Simulation summary

crystal  case  method  remark  result
β-Si3N4(0001) (6.0 NH2/nm², 6.0 NH/nm²)  C atom (in C2H6Ga; bonded to 3 H and Ga; one of 2 alike) of the adsorbed product of the step N-H* + GaMe3 → N-GaMe2* + CH4, coverage 0.67 × 10¹⁴ cm⁻²  r²SCAN on r²SCAN+rVV10 geometries  the product may have lower forms  ground-state QTAIM charge of C -0.36 e; C Bader charge (core-hole state, incl. hole charge) -1.21 e; change in adsorbate Bader electron population from the ground state to the core-hole state (overestimates electron transfer) 0.16; CLS_max − CLS_min for C 1s over like atoms (initial state) 0.23 eV
bare Si(100) slab with p(2×2) dimer buckling  C atom (bonded to 2 O and C, and to Si of the surface) of intact adsorbed acetic acid, coverage 0.85 × 10¹⁴ cm⁻²  r²SCAN on r²SCAN+rVV10 geometries  -  ground-state QTAIM charge of C 0.56 e; C Bader charge (core-hole state, incl. hole charge) -0.25 e; change in adsorbate Bader electron population from the ground state to the core-hole state (overestimates electron transfer) 0.48
hydroxylated (-111) surface of monoclinic HfO2 with 2.3 terminal and 2.3 bridging OH groups per nm²  C atom (in C2H7HfNO; bonded to 3 H and N; one of 2 alike) of the adsorbed product of the step (O)2Hf(NMe2)2* + H2O → (O)2Hf(NMe2)(OH)* + HNMe2 (earlier: Hf(NMe2)4 binds at O-H and loses NMe2 as HNMe2, then the grafted group loses NMe2 as HNMe2 to another O-H), coverage 0.76 × 10¹⁴ cm⁻²  r²SCAN on r²SCAN+rVV10 geometries  the product may have lower forms  ground-state QTAIM charge of C 0.28 e; C Bader charge (core-hole state, incl. hole charge) -0.80 e; change in adsorbate Bader electron population from the ground state to the core-hole state (overestimates electron transfer) 0.18; CLS_max − CLS_min for C 1s over like atoms (initial state) 0.27 eV
Ru(0001) slab with an ordered (2×2) overlayer of O adatoms in threefold hcp positions (¼ monolayer)  C atom (bonded to 2 H and 2 C; one of 2 alike) of intact adsorbed BuOH, coverage 0.99 × 10¹⁴ cm⁻²  r²SCAN on r²SCAN+rVV10 geometries  -  ground-state QTAIM charge of C 0.02 e; CLS_max − CLS_min for C 1s over like atoms (initial state) 0.27 eV